According to rev-vdW-DF2, the (101) facet of RhPt in P4/nmm, No. 129 (10.2 Å film) has a work function of 5.48 eV. According to PBEsol, the (001) facet of TaRu2 in I4_1/amd, No. 141 (6.0 Å film) has a work function of 4.94 eV. According to HSE06, Pt4Ag in R-3m, No. 166 has a density of states within about 0.2 eV of the Fermi level of 0.856 states/eV per atom. According to PET-OMat-S (machine-learned potential), the (110) facet of WPt5Cu4 in P4/mmm, No. 123 (5.9 Å film) has a surface energy of 1.99 J/m2. According to SOGGA, the (11-20) facet of La2Pt2SbP in P3m1, No. 156 (6.6 Å film) (remark: doubtful: it includes the strain energy of another functional's geometry) has a surface energy of 1.22 J/m2. According to vdW-DF2, the (11-20) facet of YPd2Sb in P6_3/mmc, No. 194 (11.3 Å film) has a density of states within about 0.2 eV of the Fermi level of 0.612 states/eV per atom. At the HSE06 level, oxygen at the hydrogen position (O_H) in a sheet of LuHCl (1 in 8) shows a calculated widest gap near the Fermi level of 3.345 eV and a calculated gap between filled and empty levels of 0.000 eV. According to MS-B86bl, the (110) facet of CaIn3Bi2 in C2/c, No. 15 (11.2 Å film) has a work function of 4.00 eV. At the HSE06 level, NaTbS2 in R-3m, No. 166 (remark: doubtful) shows a calculated widest gap near the Fermi level of 3.000 eV. According to r2SCAN+rVV10, magnesium at the gold position (Mg_Au) in sodium aurate (NaAuO2) in Cmcm, No. 63 (1 in 8) has a net spin moment of the cell of 0.999 μB and a largest spin moment on one atom of 0.093 μB. At the r2SCAN+rVV10 level, CaTiGeO5 in C2/c, No. 15 shows a calculated widest gap near the Fermi level of 3.270 eV and a calculated gap between filled and empty levels of 3.270 eV. At the vdW-DF2 level, Zr2Pd9Cu in P4/mmm shows a density of states within about 0.4 eV of the Fermi level of 0.606 states/eV per atom. At the vdW-DF2 level, the (11-20) facet of IrRhNi2Al4 in R-3m, No. 166 (6.2 Å film) shows a work function of 5.01 eV. At the r²SCAN level, the (10-10) surface of La3Rh2PtSn3 in P-62m (19.4 Å film) shows a surface energy of 1.09 J/m2. At the PBEsol level, the (001) facet of MnGaSn in I4/mmm, No. 139 (18.3 Å film) shows a net moment of 0.74 μB/atom. At the HSE06 level, the (110) facet of Ti2Nb2CN3 in P4mm, No. 99 (10.8 Å film) shows a density of states within about 0.2 eV of the Fermi level of 0.307 states/eV per atom. According to PBEsol, Mg2Cd2S3Se in P4/mmm has an energy of formation of -0.94 eV/atom. At the HSE06 level, Bi3SbSi6S18 in P3, No. 143 shows a density of 3.267 g/cm³, a mean distance to the nearest neighbour of 2.179 Å, a lattice constant a of 8.480 Å, a lattice constant c of 12.20 Å, a mean distance from Bi to its 3 nearest neighbours of 2.587 Å and a mean distance from Sb to its 3 nearest neighbours of 2.473 Å. According to HSEsol, Fe5Ir7 in Cmmm, No. 65 (remark: not the ground state) has a volume of 13.4 Å³/atom. According to BEEF-vdW, Pd2Cu2InSn in I4mm, No. 107 has a density of states within about 0.2 eV of the Fermi level of 0.440 states/eV per atom. According to PBEsol, SrPd2Ga3 in P6/mmm has an elastic constant C33 of 186.5 GPa, an elastic constant C44 of 41.66 GPa and a Poisson's ratio (Hill average) of 0.312. At the r²SCAN level, the (110) facet of Hf4VC5 in I4/mmm, No. 139 (9.1 Å film) shows a surface energy of 1.57 J/m2. At the r²SCAN level, the (100) facet of ordered PbSe0.75Te0.25 in Imm2, No. 44 (6.2 Å film) shows an electron affinity of 3.10 eV. At the HSE06+D3(BJ) level, a neutral selenium vacancy (V_Se) (6-fold site) in Mg2Al2Se3Te2 in P-3m1, No. 164 (36-atom cell) shows a calculated widest gap near the Fermi level of 1.381 eV and a calculated gap between filled and empty levels of 0.259 eV.